Simulation summary

- V_O with 2 N substituting for 2 adjacent O, near the amorphous Al2O3/amorphous InGa3Zn2O8 interface, 0.7 Å into the amorphous Al2O3 from interface 1: r²SCAN (remark: one site in one model; a metastable level in HSE06; the glass itself may hold the carrier; includes a wider rearrangement of the stack; the same calculation in HSE06 missed its lab check) thermodynamic charge-state transition energy (+2/+1) measured from the valence band top of amorphous InGa3Zn2O8 1.17 eV, thermodynamic charge-state transition energy (+1/0) measured from the valence band top of amorphous InGa3Zn2O8 1.11 eV
- tungsten silicide (WSi2), step edge parallel to [1-11] between (110) terraces, C11b structure, unreconstructed, one layer high, from the vicinal (3 2 -1) surface with terraces 9.8 Å wide, third lowest-energy edge termination in PBEsol at midway chemical potentials, whose least coordinated atom is W with 5 neighbours, with 1 fewer Si atom per period than the crystal and its terraces would have: r2SCAN+rVV10 on rescaled PBEsol geometries (remark: this method missed its lab check) step energy per repeat unit at the midpoint of the pure-element chemical potential limits 1890 meV, step line energy at the midpoint of the chemical potential range bounded by the pure elements 418.9 meV/Å, step energy per repeat unit under W-rich conditions (Δμ_W = 0 relative to elemental W) 1643 meV, step energy per repeat unit under Si-rich conditions (Δμ_Si = 0 relative to elemental Si) 2137 meV
- He + Ag system (two neutral atoms in free space), lowest electronic state found, relative to the separate atoms: scalar-relativistic CCSD(T) (remark: not checked against measurements) potential energy of interaction with the atoms 0.3 Å apart 829.2 eV, potential energy of interaction with the atoms 0.35 Å apart 572.8 eV, potential energy of interaction with the atoms 0.4 Å apart 402.3 eV, potential energy of interaction with the atoms 0.45 Å apart 287.9 eV, potential energy of interaction with the atoms 0.5 Å apart 210.0 eV, potential energy of interaction with the atoms 0.6 Å apart 118.2 eV
- gaseous Hf(OMe)2, name: dimethoxohafnium: r2SCAN-D4//ωB97X-D3(BJ) (remark: not checked against measurements) first vertical ionization energy 6.34 eV, adiabatic ionisation energy 5.74 eV, EA (adiabatic) 0.49 eV, vertical photodetachment energy of the anion 0.76 eV
- amorphous InGaZnO_x (In/Ga/Zn molar ratio 1/2/1), O vacancy (charge +1; the missing O was bonded to 1 In and 2 Ga; nearest metals In at 1.7 Å, Ga at 2.0 Å, Ga at 2.0 Å, Ga at 3.6 Å and Ga at 3.8 Å): r²SCAN (remark: not checked against measurements; a learned potential made the glass; this form is never the stable one in HSE06) square root of the second central moment of the full EPR spectrum due to In, Ga and H hyperfine interactions 596.8 mT, residual In, Ga and H hyperfine-induced ESR width without the dominant nucleus (SD of the full spectrum about its centre) 10.8 mT, normalized participation ratio of the spin density (~170-atom cell) 0.028
- polar orthorhombic (Pca21) Hf0.5Zr0.5O2 with S on 3.12% of the anion sites, stress-free, one quasi-random Hf16Zr16O62S2 cell, uniform polarization reversal through the tetragonal structure: r²SCAN (remark: not checked against measurements; the tetragonal structure is distorted) energy barrier to polarisation reversal, ΔE_b 76.3 meV per formula unit, end-point energy difference of the switching path (final minus initial) at fixed dopant arrangement 1.3 meV per formula unit, spontaneous polarization P_s (half the switched charge along c) 57.9 μC/cm2
- single Mo adatom on Ta(110) with Mg in a quarter of its top layer: r2SCAN+rVV10 (remark: the added element's arrangement is assumed) distance to the closest Ta atom at the transition state for the easiest surface hop 2.37 angstrom, saddle-point height over the outermost atom of the clean surface, lowest-energy hopping path 1.51 angstrom, Bader charge at the saddle point of the lowest-barrier hop -0.48 e, absolute Hirshfeld spin moment of the adatom at the saddle point of the easiest hop 2.94 μB
- TiBr3* → TiBr2* + Br* step on the Al-terminated γ-TiAl(110) slab: r2SCAN+rVV10//rev-vdW-DF2 (remark: this method puts whole depositions too far uphill; the energy of spin polarization is rev-vdW-DF2's; the slab's lower magnetic state isn't used) ΔE_rxn (species adsorbed separately) 0.30 eV
- dried amorphous SiO2, with strained, exposed Si and 1.4 free OH per nm², surface O atom (bonded to Si, and to Al of the adsorbate; 0.9 Å below the adsorbate-free surface's top heavy atom) beside reacted AlEt3 (split into C4H10Al (on O) and C2H5 (on Si)), coverage 0.69 per nm²: r2SCAN+rVV10 (remark: one small patch, and a learned potential made the glass; the surface is metastable, as it has a lower form; other products may be lower) O–Si bond length 1.59 angstrom, length of the O-Al bond to the adsorbed species 1.71 angstrom
- amorphous InGaZnO4, O atom (bonded to 2 In and 1 Zn; 2.88 Å from the defect) at an O vacancy holding one H (charge +1; as H on metal; the missing O was bonded to 2 In and 2 Zn; nearest metals Zn at 1.9 Å, In at 2.0 Å, In at 2.4 Å, Zn at 2.5 Å and Zn at 3.8 Å): LAK on r2SCAN geometries (remark: such values missed their lab check; a learned potential made the glass) electric quadrupole coupling constant C_Q of the O-17 nucleus 3.34 MHz
- amorphous In-Ga-O with In:Ga = 2:1, O atom (bonded to 3 In and 1 Ga at 2.09 to 2.32 Å), defect-free, quenched sample 2: r²SCAN (remark: such values missed their lab check; a learned potential made the glass) electric quadrupole coupling constant C_Q of the O-17 nucleus 1.37 MHz, asymmetry parameter η of the electric field gradient tensor 0.62
- CoSi2(111) (bare, Si-Co-Si termination), C atom (in C4CoO4; bonded to O and Co, and to Co of the surface) of reacted Co2(CO)8 (split into 2 × C4CoO4 (on Co and Si)), coverage 0.91 per nm²: RPBE ΔSCF on r2SCAN+rVV10 geometries (remark: not checked against measurements; other products may be lower) C 1s core-electron binding energy shift (ΔCEBE) from the C with bonded neighbours O and Co in Co2(CO)8 vapour, once the pre-adsorption work function is added to the surface value -2.52 eV